Pb3SnS4 [Pmn21, No. 31], Sn_Pb[0] (site 1 of 2), 32 atoms/cell
functional: PBEsol
computed gap between filled and empty levels: 0.072 eV

Ge5S2SeTe2 [Cm, No. 8], P_S (site 1 of 2), 10% P substitution
functional: HSE06
computed gap between filled and empty levels: 0.000 eV

hexagonal GaTe [P63/mmc], Mn substituting for Te, 1 in 16
functional: LDA
computed gap between filled and empty levels: 0.130 eV

Al8P3As4Sb [Pm, No. 6], V_Sb[0], 64 atoms/cell
functional: DSH
computed gap between filled and empty levels: 0.829 eV
net spin moment of the cell: 1 μB
largest spin moment on one atom: 0.068 μB

Ga3Al5N4P4 [Pm, No. 6], Ge_Ga (next to 3 N and 1 P), substituted fraction x = 1/6
functional: r2SCAN
computed gap between filled and empty levels: 0.000 eV

Cs2InCl5 [P4/mmm, No. 123], Te_Cl (6-fold site), substituted fraction x = 1/20
functional: HSE06
computed gap between filled and empty levels: 1.614 eV
net spin moment of the cell: 1 μB
largest spin moment on one atom: 0.562 μB

Mg3BN3 (magnesium boron nitride) [P4/mmm, No. 123], Fe_B, substituted fraction x = 1/8
functional: PBEsol
computed gap between filled and empty levels: 0.000 eV

Cd2Hg4S3Se3 [Cm, No. 8], As_Se (site 1 of 3), 8.33% As substitution
functional: optPBE-vdW
computed gap between filled and empty levels: 0.000 eV

In5GaP5Sb [Pmm2, No. 25], Si_P (site 3 of 5), substituted fraction x = 1/20
functional: DD-PBE0
computed gap between filled and empty levels: 0.000 eV
largest spin moment on one atom: 0.117 μB

TiS2 (titanium disulfide) [I41/amd, No. 141], I_S, substituted fraction x = 1/16
functional: r2SCAN
computed gap between filled and empty levels: 0.000 eV

Ga2Al3As2Sb3 [R3m, No. 160]
functional: r2SCAN
computed gap between filled and empty levels: 0.088 eV

MgV3O4F4 [Pm], neutral O vacancy (site 3 of 4), 24-atom cell
functional: r2SCAN
computed gap between filled and empty levels: 0.126 eV

Ga3Al2N2P3 [Cm], neutral Ga vacancy (site 1 of 3), 30-atom cell
functional: r2SCAN+rVV10
computed gap between filled and empty levels: 0.079 eV

In7P2As2Sb3 [I-4m2, No. 119], Bi_Sb (site 1 of 2), substituted fraction x = 1/6
functional: LDA
computed gap between filled and empty levels: 0.000 eV

Sn2TiO4 [P42/mbc, No. 135], Br_O (next to 1 Sn and 2 Ti), substituted fraction x = 1/16
functional: r2SCAN
computed gap between filled and empty levels: 0.402 eV

SiGe [P-4m2, No. 115]
functional: GFN1-xTB (tight binding)
computed gap between filled and empty levels: 0.121 eV